Simulation summary

With HSE06, we obtain for Sr3TeO6 in P21/c (temperature: 300) a κ_L,c (300 K, BTE, HSE06) of 2.16 W m-1 K-1. Calculations on Sr3W5N12 in I4132 with r²SCAN yield a net spin moment of 0.0 μ_B/atom. Calculations on ZnBeSeS(11-20) in R3m with r²SCAN+rVV10 yield an ionization potential (IP) of 6.3 eV. Calculations on CaBe2Sb2 in C2/m with HSE06 yield a mean atomic volume of 22 Å^3/atom. With Boltzmann equation in PET-MAD, on a structure that the potential relaxed and DFT didn't, we obtain for Cu3O4 in P4/m (temperature: 300) a wave-like tunneling fraction of κ_L at room temperature from the Boltzmann transport equation with a machine learning potential of 0.29 %, a four-phonon scattering fraction for heat-carrying phonons at room temperature (BTE, MLIP) of 3.9 %, a phonon mean free path at 50% cumulative lattice thermal conductivity at room temperature (BTE, machine-learning potential) of 71.0 nm, a κ_L along a at room temperature (MLIP, BTE) of 25.39 W m-1 K-1, a lattice thermal conductivity along the b axis at room temperature from the Boltzmann transport equation with a machine-learning potential of 25.39 W m-1 K-1 and a phonon thermal conductivity along the c axis at room temperature from the BTE with an ML potential of 116.11 W m-1 K-1. Calculations on NbVO2 in R-3m with r²SCAN yield a highest magnetic moment on any atom of 1.07 Bohr magnetons, a magnetisation μ_0M of 0.09 T, a magnitude of the spin polarization at the Fermi level of 18 % and an E(lowest non-FM order) − E(FM) of -49 meV per magnetic atom. Calculations on the (102) surface of Na2IrTaO6 in P21/c with r²SCAN yield a workfunction of 5.7 eV. With r²SCAN+rVV10, we obtain for Mg2GeSe3 in Imm2 a calculated density of 4.70 g/cm^3, a formation energy ΔE_cp relative to the most competing phases of 62 meV per atom and a cohesive energy (E_coh) of 3.64 eV/atom. Calculations on Ru3Os6Ga3Al3GeSi8 in P-1 with PBEsol yield a shear modulus G of 115 GPa and an elastic modulus (E) of 291 GPa. With r²SCAN, we obtain for SmNiH4(111) in Cmcm (NSP calculation) a workfunction of 3.6 eV. Calculations on the (321) surface of Ac2MgIn in Fm-3m with PBEsol yield a surface formation energy of 0.8 J/m^2. With r²SCAN, we obtain for Cu2GaO4(10-11) in R-3m a surface formation energy of 0.6 J/m^2. Calculations on W4FeB4 in Amm2 with r²SCAN yield a shear modulus G of 202 GPa and an elastic modulus (E) of 507 GPa. Calculations on CuBe4O5 in P-4m2 with HSE06, on the structure from r²SCAN+U, of the electrons alone, at long wavelengths yield a birefringence magnitude of 0.001 and a real part of the refractive index of 1.856. Calculations on Y4Sc3Mg in P-6m2 with PBEsol yield an enthalpy of formation of 0.1 eV/atom. With r²SCAN+rVV10, we obtain for Be5GeAs2Se4 in P-4m2 an enthalpy of formation of -0.7 eV/atom.